Compound & Symmetry & System & Theory & Remark & Result \\
\hline
amorphous 2:2:1 indium-gallium-zinc oxide & - & H atom (of a hydroxyl; nearest O at 1.034 and 1.44 Å; its O has Ga at 1.86 Å (which has 4 O), In at 2.09 Å (6 O)) at interstitial H (charge +1; as a hydroxyl; nearest metals Ga at 2.5 Å, Ga at 2.5 Å, In at 2.6 Å, Ga at 2.7 Å and In at 3.1 Å) & LAK on r2SCAN geometries & such values missed their lab check, which had only other elements; a learned potential made the glass & ²H quadrupolar coupling constant (C_Q) 0.120 MHz; EFG tensor asymmetry 0.14 \\
a-Si$_3$N$_4$ slab terminated by NH$_2$ (4.3 nm⁻²) and NH (4.3 nm⁻²) & - & reaction [C5H7O2]* + Mo(C6H6)2 → [C5H7O2]Mo(C6H6)* + C6H6 at a full inhibitor layer of acetylacetone (enol) (bound by Hacac + NH2* → C5H7O2* + NH3; 3.4 per nm²), lateral cell area: 1.16 nm² & r2SCAN+rVV10 & not checked against measurements; a structure isn't fully relaxed; its edge-sharing tetrahedra may be unusually reactive; one patch of a glass that a learned potential made; the slab has a lower form & reaction energy from the separated reactants to the adsorbed products 0.69 eV; net reaction energy with reactants and products at infinite separation 1.18 eV \\
hydroxylated monoclinic ZrO$_2$($\bar{1}$11) facet bearing 4.5 bridging OH groups per square nanometer & - & reaction O-H* + HfCl4 → O-HfCl3* + HCl at a full inhibitor layer of butanethiol (bound by BuSH + OH* → C4H9S* + H2O; 3.0 per nm²), less one molecule per cell,, 1.33 nm² surface unit cell, gas-phase pressure of 10 Pa & transition-state theory on HSE06-D3(BJ)//r2SCAN+rVV10 & not checked against measurements; from a constrained structure, not a true saddle; the products lie above the transition state; with estimated vibrations & Arrhenius activation energy for reaction from the adsorbed state (250 °C) 0.75 eV; log10 of the rate constant from the adsorbed state in s⁻¹ at 250 °C 5.9; log10 of the reactive uptake coefficient at 250 °C 0.0 \\
H$_2$S on unpassivated GaSb(110) & - & intact molecule, surface coverage 0.63 nm^-2 & r2SCAN+rVV10 & - & net charge of the adsorbed species by Bader partitioning 0.03 e; ΔE$_{vac}$ on adsorption -0.14 eV \\
pristine RuAl (110) facet & - & surface Ru atom (bonded to 6 Al and 4 Ru, and to 2 Cl of the adsorbate; 0.2 Å above the adsorbate-free surface's top heavy atom) beside reacted SnCl4 (split into Cl2Sn (on Ru) and 2 × Cl (on Al and Ru)), adsorbate coverage of 1.00 per nm² & r2SCAN ΔSCF on r2SCAN+rVV10 geometries & its lab check passed, but had no case like this; other products may be lower & ΔE$_B$(Ru 3d5/2) relative to the substrate line 0.21 eV; Ru 3d5/2 XPS shift due to initial-state effects, measured from the substrate's own peak 0.38 eV; final-state (screening) contribution to the Ru 3d5/2 binding energy shift from the substrate line -0.17 eV \\
monoclinic HfO2 & P21/c & Cr on Hf's site, net spin 1 μB at charge +1 and 2 μB at charge 0 & DFT (r2SCAN) & this method missed its lab check & trap level E$_t$ − E$_v$ (+/0) 0.47 eV; donor ionization energy (+/0) 4.11 eV \\
reaction TeCl(NH$_2$)(g) + e⁻ → TeCl⁺(g) + NH$_2$(g) + 2e⁻ & - & - & PBE0-D3(BJ)//ωB97X-D3(BJ) & not checked against measurements & thermochemical onset at 0 K 11.16 eV \\
interstitial hydrogen in amorphous indium gallium zinc oxide (In:Ga:Zn = 5:1:6) & - & mean over 3 sites with 1 In + 2 Zn around the site, Fermi level at the conduction band minimum, against ½H2 & hybrid DFT (HSE06) & a learned potential made the glass; not checked against measurements & E$_f$ (q = -1, hydride only at q = -1) 0.71 eV \\